{"formula": "dried amorphous SiO2, with strained, exposed Si and 1.4 free OH per nm²", "case": "C atom (bonded to 3 H and Si; one of 3 alike) of intact adsorbed SiHMe3, coverage 0.69 per nm²", "xc": "r²SCAN ΔSCF on r²SCAN+rVV10 geometries", "remark": "its lab check passed, but had no case like this; one small patch, and a learned potential made the glass; the surface is metastable, as it has a lower form; at best metastable, as a reacted form is lower", "C 1s binding energy (referenced to the vacuum level of the adsorbate-free surface, calibrated to one measured line) [eV]": 290.48}